First-principles data

| compound | symmetry | method | remark | result |
|---|---|---|---|---|
| monoclinic Br₃Cd | C2 | GGA-PBEsol | without LO-TO splitting | highest zone-center phonon frequency 202 cm⁻¹ |
| MgHg3S2Te2 | R3m | r²SCAN | without LO-TO splitting | highest zone-center phonon frequency 276 cm⁻¹ |
| BSi2Bi | I-42d | MS2 | - | density of states within about 0.2 eV of the Fermi level 0.109 states/eV per atom |
| orthorhombic Lu₃MgO | Pmmm | SevenNet-l3i5 (machine-learned potential) | doubtful: it relaxed to a cell whose proportions differ from the given one's by over 8% | bulk modulus 83 GPa |